First-principles data

a-SiO2 with an OH site density of 4.1 sites/nm², reaction O-H* + SiMe3Cl → O-SiMe3* + HCl (SiMe3Cl = chlorotrimethylsilane), cell footprint 1.45 nm², gas pressure set to 10 Pa by transition-state theory on rev-vdW-DF2//r2SCAN+rVV10 (remark: not checked against measurements; one patch of a glass that a learned potential made; the slab has a lower form) -> Arrhenius activation energy of desorption of the gaseous product (250 °C) 0.25 eV, log10 of the rate constant of desorption of the gaseous product in s⁻¹ (250 °C) 13.0
amorphous HfO2 with 6.7 OH per nm², reaction OH* + aniline → NHPh* + H2O, 1.19 nm² cell, gas at 10 Pa by transition-state theory on rev-vdW-DF2//r2SCAN+rVV10 (remark: not checked against measurements; one patch of a glass that a learned potential made) -> Arrhenius activation energy of desorption of the gaseous product (250 °C) 0.51 eV, log10 of the rate constant of desorption of the gaseous product in s⁻¹ (250 °C) 11.4
amorphous Si3N4 with 4.3×10¹⁴ cm⁻² NH2 and 4.3×10¹⁴ cm⁻² NH, reaction Ru(tmm)(CO)3 → Ru(tmm)(CO)2* + CO (Ru(tmm)(CO)3 = tricarbonyl(trimethylenemethane)ruthenium) at a full inhibitor layer of hexafluoroacetylacetone (enol) (bound by Hhfac + NH2* → C5HO2F6* + NH3; 1.7 per nm²), less one molecule per cell,, cell footprint 1.16 nm², gas pressure set to 10 Pa by transition-state theory on r2SCAN+rVV10 (remark: not checked against measurements; its edge-sharing tetrahedra may be unusually reactive; one patch of a glass that a learned potential made; the slab has a lower form; with estimated vibrations) -> Arrhenius activation energy of desorption of the gaseous product (250 °C) 0.16 eV, log10 of the prefactor of desorption of the gaseous product in s⁻¹ (250 °C) 14.2, log10 of the rate constant of desorption of the gaseous product in s⁻¹ (250 °C) 12.7
a-Al2O3 with an OH site density of 7.2 sites/nm², reaction OH* + benzotriazole → C6H4N3* + H2O, cell footprint 1.11 nm², gas pressure set to 10 Pa by transition-state theory on optB88-vdW//r2SCAN+rVV10 (remark: not checked against measurements; one patch of a glass that a learned potential made; other bonds change too; the slab has a lower form) -> Arrhenius activation energy of desorption of the gaseous product (250 °C) 0.75 eV, log10 of the rate constant of desorption of the gaseous product in s⁻¹ (250 °C) 10.1